{"formula": "Sc3Ni4Ge4", "sg": "Immm", "xc": "r²SCAN", "second-highest principal plasma energy divided by the highest": 0.77, "flat-surface absorptance averaged over the solar spectrum [%]": 49, "light transmittance τv of a layer of thickness 10 nm under daylight illumination [%]": 22, "plasmonic figure of merit −ε′/ε″ at 633 nm": 0.00, "reflectance (633 nm) [%]": 50, "polarization-dependent reflectance difference (633 nm) [points]": 2}
{"formula": "Mg2Ni3O8", "sg": "C2/m, No. 12", "xc": "AMSET without the carriers' screening of phonons (r²SCAN's bands fitted to HSE06's, with spin-orbit coupling)", "AMSET-calculated mobility at 600 K for an electron concentration of 10¹⁹ cm⁻³ [cm²/Vs]": 4}
{"formula": "TaBO4", "sg": "I41/amd", "xc": "r²SCAN+rVV10", "bulk modulus K [GPa]": 306}
{"formula": "Hf3Os", "sg": "I-42m, No. 121", "xc": "r²SCAN", "crystallographic density Dx [g/cm3]": 14.96, "energy relative to competing phases [meV/atom]": 71, "cohesive energy (E_coh) [eV/atom]": 7.12, "DOS at the Fermi level [per eV per atom]": 1.16}